amorphous InGaZnO4 (cooled at 270 K/ps), Zn atom (bonded to 4 O; 3.91 Å from the defect) at an O vacancy holding two H (charge 0; as two H on metals; the missing O was bonded to 2 In, 1 Ga and 1 Zn; nearest metals Ga at 1.8 Å, In at 2.2 Å, In at 2.3 Å, Zn at 2.3 Å and In at 3.6 Å)
functional: r2SCAN
remark: such values missed their lab check; a learned potential made the glass
nuclear quadrupole coupling constant C_Q of ⁶⁷Zn: 27.4 MHz
η (EFG): 0.40